First-principles data

Calculations on La2PtP in R-3m with r2SCAN+rVV10 yield a mean Bader charge (La) of 1.61 e, a mean Bader charge (Pt) of -1.52 e and a mean Bader charge (P) of -1.70 e.
Calculations on C2H8Mn2N2Se2 in Pbca with r2SCAN+rVV10 yield a mean Bader charge (N) of -1.19 e, a mean Bader charge (H) of 0.21 e, a mean Bader charge (Mn) of 1.16 e, a mean Bader charge (C) of 0.34 e and a mean Bader charge (Se) of -1.16 e.
With r2SCAN+rVV10, we obtain for ThAuNaTe3 in Cmcm a mean Bader charge (Na) of 0.87 e, a mean Bader charge (Au) of -0.49 e, a mean Bader charge (Th) of 2.03 e and a mean Bader charge (Te) of -0.80 e.
Calculations on Zn10AgCa in Pmmm with DFT (r2SCAN) yield a mean Bader charge (Ca) of 1.36 e, a mean Bader charge (Ag) of -0.04 e and a mean Bader charge (Zn) of -0.13 e.
With DFT (r2SCAN), we obtain for Na4TiS4 in P-421c a mean Bader charge (Na) of 0.86 e, a mean Bader charge (Ti) of 1.82 e and a mean Bader charge (S) of -1.31 e.
With DFT (r2SCAN), we obtain for Al5Cu7Hf in Imm2 a mean Bader charge (Hf) of 1.47 e, a mean Bader charge (Cu) of -0.90 e and a mean Bader charge (Al) of 0.96 e.
With DFT (r2SCAN), we obtain for Ga3InZn4La2 in P-4m2 a mean Bader charge (La) of 1.46 e, a mean Bader charge (Zn) of -0.30 e, a mean Bader charge (In) of -0.19 e and a mean Bader charge (Ga) of -0.51 e.
Calculations on SnSc4SiC2 in P-6m2 with DFT (r2SCAN) yield a mean Bader charge (Sc) of 1.66 e, a mean Bader charge (Sn) of -1.00 e, a mean Bader charge (Si) of -1.24 e and a mean Bader charge (C) of -2.21 e.